Simulation summary

At the DFT (r2SCAN) level, Al3Au2Hf2IrZr in Amm2 shows a field gradient Vzz (Au) of -10.9 ×10²¹ V/m², a field gradient's asymmetry (Au) of 0.24, a quadrupole coupling size (Au) of 145 MHz and a highest NQR line (Au) of 73.1 MHz.
According to DFT (r2SCAN), Au3Pd3Zr in P63/m has a field gradient Vzz (Au) of -9.16 ×10²¹ V/m², a field gradient's asymmetry (Au) of 0.40, a quadrupole coupling size (Au) of 121 MHz and a highest NQR line (Au) of 62.1 MHz.
At the DFT (r2SCAN) level, CuPtSc2 in P4/mmm shows a field gradient Vzz (Pt) of 8.23 ×10²¹ V/m² and a field gradient's asymmetry (Pt) of 0.00.
According to DFT (r2SCAN), PtSc3Zn in Cmcm has a field gradient Vzz (Pt) of -0.85 ×10²¹ V/m² and a field gradient's asymmetry (Pt) of 0.60.
At the DFT (r2SCAN) level, BaFeH6Rb in F-43m shows a field gradient Vzz (Rb) of 0.57 ×10²¹ V/m², a field gradient's asymmetry (Rb) of 0.00, a quadrupole coupling size (Rb) of 1.84 MHz, a highest NQR line (Rb) of 0.921 MHz, a field gradient Vzz (Ba) of 2.27 ×10²¹ V/m² and a field gradient's asymmetry (Ba) of 0.00.
According to r2SCAN+U, F6K2NaNi in I4/mmm has a field gradient Vzz (K) of 0.65 ×10²¹ V/m², a quadrupole coupling size (K) of 0.941 MHz, a highest NQR line (K) of 0.471 MHz and a field gradient Vzz (Na) of -0.73 ×10²¹ V/m².
According to r2SCAN+rVV10, BeHgTe2 in P-4m2 has a field gradient Vzz (Hg) of -10.7 ×10²¹ V/m², a field gradient's asymmetry (Hg) of 0.00, a quadrupole coupling size (Hg) of 101 MHz and a highest NQR line (Hg) of 50.3 MHz.
At the DFT (r2SCAN) level, Mg5Pt in Cmcm shows a field gradient Vzz (Pt) of -11.6 ×10²¹ V/m² and a field gradient's asymmetry (Pt) of 0.74.